[r²SCAN+U] CaCoO3 in P-1: hydrostatic pressure coefficient of the energy gap = -12.4 meV/GPa, computed dE_g/d ln V = 0.81 eV, computed direct band gap deformation potential ∂Eg,dir/∂ln V = 0.31 eV, volume dependence of the magnetic moment, ∂ln m/∂ln V = 0.41, bulk modulus −V(∂P/∂V) = 65.5 GPa
[r2SCAN] Pt2GeSi2 in P2_1/m: average Pt Bader charge = -1.30 e, average Ge Bader charge = 0.59 e, average Si Bader charge = 1.00 e
[r2SCAN] Au2GeBi in R3m: plasma frequency = 6.95 eV, square root of the mean-square Fermi velocity = 9.62 ×10⁵ m/s, product of resistivity and mean free path = 10.2 ×10⁻¹⁶ Ω m², lowest free-carrier plasma energy = 6.86 eV, ħω_p (max) = 7.14 eV, figure of merit ρλ along the optimal transport axis = 9.55 ×10⁻¹⁶ Ω m²
[r2SCAN] LaPd3Si in P4mm: absorption cross section per unit volume of a small sphere in water from 400 to 700 nm = 19 μm²/μm³, absorption cross section per unit volume of a small sphere in water from 700 to 1350 nm = 5.8 μm²/μm³